In diffusion along the coincidence interface between Ir (111) and the O-terminated (0001) face of α-quartz SiO2, matched at 13:4 surface cells, rotated by 13.9°, SiO2 strained by -0.4% and -0.4% by DFT (r2SCAN) (remark: this method missed its lab check; an idealized interface; metastable, as the host can rebuild around the defect) → energy penalty for In as an interstitial or interstitialcy relative to its most stable state there 0.00 eV